Simulation summary

r²SCAN gives Ga$_{2}$CoV (No. 62) an E(lowest collinear) − E(noncollinear) of 0.0 meV per magnetic atom, a noncollinear stabilization energy with the crystal structure held fixed of 0.0 meV per magnetic atom, an energy gain of noncoplanar order over the lowest coplanar or collinear state of 0.0 meV per magnetic atom, a stabilization energy of the most stable spin configuration found, collinear or not, relative to the trial's own configuration of 0.0 meV per magnetic atom, a resultant moment per magnetic site with spin orientations relaxed of 0.00 Bohr magnetons and a magnetization allowing for noncollinear spins of 0.00 T. r²SCAN predicts that ZnCo (No. 221) (without spin polarization) has a mean atomic volume of 11.4 A^3/atom. r²SCAN+rVV10 predicts that Ta2MoZnGa (Cmmm) has a formation energy from the elements of -0.13 eV/atom. GGA-PBEsol gives Zr$_{4}$Hf$_{8}$MgLi$_{3}$N$_{16}$ (No. 139) (wavelength: 633, thickness: 10) a smallest principal plasma frequency ħω_p of 5.26 eV, a ratio of the two largest principal plasma energies (smaller/larger) of 1, a photon-energy span of the optically clear window above the lowest-lying plasmon mode of 0.30 eV, a 633 nm reflectivity of 5 %, a −ε$_{1}$/ε$_{2}$ at 633 nm of 0.00 and a CIE 1976 lightness (L*) of 43.